First-principles data

## UAu4Al (space group F-43m)
rMS-RPBEl results
net spin moment: 0.5 Bohr magnetons per atom